Computed values

* LuCuSn [#186]: DFT (r2SCAN) enthalpy of formation -0.6 eV atom⁻¹
* Zr2Zn3Al [#166]: r²SCAN+rVV10 maximum magnetic moment on an individual atom 0.53 μB, saturation magnetisation μ_0M_s 0.00 T, absolute value of the spin polarization at EF 0.00 %, energetic preference for ferromagnetism over the lowest-lying alternative ordering -5 meV per magnetic atom
* GaAlTe3 [#9]: hybrid DFT (HSE06) average volume per atom 32 A^3/atom
* ZrIn [#123]: r²SCAN+rVV10 crystal density 7.89 g/cm³, formation energy with respect to competing phases -37 meV atom⁻¹, atomisation energy per atom 4.77 eV atom⁻¹, DOS(EF) 0.57 per eV per atom